Computed values

Q: What does DD-PBE0 on HSE06 geometries give for the Tc_In defect in cubic diindium trioxide (charge +2, spin 1, on the In site with 6 O at a mean 2.19 Å, about C2 symmetry, nucleus: In with 6 O at 2.12 to 2.36 Å, 3.87 Å from the atom with the most spin, mean of 2 alike)?
A: The quadrupolar coupling constant CQ of ¹¹⁵In is 234 MHz and the ∫(ρ↑ − ρ↓) dV over the atom's Voronoi cell is 0.002 electrons.